Computed values

Calculations on HfTi₃C₂N₂ in I4/mmm, no. 139 with HSE06 yield a ΔEf of -1.4 eV/atom.

Calculations on Sc₂InAlN₄ in P3m1, no. 156 with PBEsol yield a ΔEf of -1.2 eV/atom.